First-principles data

Task: estimate the rev-vdW-DF2 result for Rh(EtCp) adsorbed on Rh(211).
Answer: shortest bond from adsorbate Rh to surface Rh 2.54 Å, shortest bond from adsorbate C to surface Rh 2.17 Å, longest C-C bond length within the adsorbate 1.53 Å and Rh-C bond length within the adsorbate 2.09 Å